| Compound | Case | Method | Remark | Result |
|---|---|---|---|---|
| non-crystalline Ga-Zn oxide of metal composition Ga:Zn = 1:2 | Ga atom (neighbours O at 1.86, 1.88, 1.89, 1.94 and 2.14 Å; nearest metal Zn at 2.94 Å; 4.63 Å from the defect) at an O vacancy holding one H (charge 0; as H on metal; the missing O was bonded to 3 Ga; nearest metals Ga at 1.7 Å, Ga at 1.9 Å, Ga at 2.3 Å, Zn at 3.4 Å and Zn at 3.7 Å) | LAK on r²SCAN geometries | a learned potential made the glass; it may ionize in a larger cell; this form is never the stable one in HSE06 | net s spin on the atom (in its PAW sphere) 0.007 electrons; net p spin on the atom (in its PAW sphere) 0.006 electrons; net d spin on the atom (in its PAW sphere) 0.001 electrons |
| BF3 on an otherwise clean Al(111) surface | not dissociated, surface concentration 0.91E14 cm-2 | r²SCAN+rVV10 | - | work function change on adsorption -0.02 eV |
| C-doped AlP (F-43m, 6.25% of P sites substituted, 1.5×10²¹ cm⁻³) | without spin-orbit coupling, periodic arrangement of neutral dopant atoms, undoped bulk r2SCAN cell dimensions | LAK on r²SCAN geometries | not checked against measurements | shift of the valence band edge on doping (aligned at the host's cores) 0.147 eV; spectral weight kept by the valence band edge 98 %; share of the valence band edge on C 4.3 %; shift of the conduction band edge on doping (aligned at the host's cores) 0.122 eV; spectral weight kept by the conduction band edge 98 %; share of the conduction band edge on C 1.8 % |
| the gas-phase dissociative ionization e⁻ + Cr(CO)5(NCMe) → Cr(CO)5⁺ + MeCN + 2 e⁻ | NCMe: acetonitrile | B2GP-PLYP-D3(BJ)//ωB97X-D3(BJ) | not checked against measurements; the double hybrid and the other functionals disagree; a ground state's spin is unsure | thermochemical threshold energy at 0 K 10.42 eV |
| vapor-phase conversion of TaI5 to Ta((CH3)3CNH)I4 by protonolysis with (CH3)3CNH2 (byproduct HI) | - | r²SCAN-D4//ωB97X-D3(BJ) | the same calculation in ωB97M-V missed its lab check on activation energies | activation enthalpy at 298 K (from separated reactants, singlet path) 37.3 kJ/mol |
| non-crystalline In-Zn oxide of metal composition In:Zn = 1:5 | O atom (bonded to 4 Zn; 3.29 Å from the defect) at interstitial H (charge +1; as a hydroxyl; nearest metals Zn at 2.4 Å, Zn at 2.5 Å, Zn at 2.5 Å, Zn at 2.6 Å and Zn at 2.6 Å) | DFT-r2SCAN | not checked against measurements; a learned potential made the glass; includes a lasting rearrangement of the glass; without the cell's charged background, about 0.2 eV higher per unit of positive charge; with the core hole its sign may differ | initial-state O 1s binding-energy shift (relative to its element's mean in the defect-free film) -0.51 eV; initial-state O 1s binding-energy shift (relative to the same atom without the defect) -0.19 eV |
| bond cleavage in SiH3SiH2SiH2* yielding SiH3SiH2* and SiH2* on the Sc/Si-terminated (010) facet of ScSi (axes chosen so that c < a < b) | - | harmonic transition-state theory on rev-vdW-DF2 | this method missed its lab check on barriers; an adsorbate has partly split | log10 of the forward rate constant in s⁻¹ (200 °C) 6.3; log10 of the forward rate constant in s⁻¹ (300 °C) 7.5; log10 of the forward rate constant in s⁻¹ (400 °C) 8.3 |
| gaseous SiMe2Cl | name: chlorodimethylsilicon | binary-encounter-Bethe (BEB) theory on G0W0 levels//ωB97X-D3(BJ) | not checked against measurements | total electron-impact ionization cross section at 10 eV 0.267 Å²; total electron-impact ionization cross section at 12 eV 0.648 Å²; total electron-impact ionization cross section at 15 eV 2.10 Å²; total electron-impact ionization cross section at 20 eV 5.42 Å²; total electron-impact ionization cross section at 30 eV 9.80 Å²; total electron-impact ionization cross section at 50 eV 13.0 Å² |